Computed values

BaS2Sn [P2_1/c] by HSE => calculated minimum direct band gap 2.44 eV, calculated E_g (with SOC) 2.31 eV [measured: band gap 2.4 eV (monoclinic)]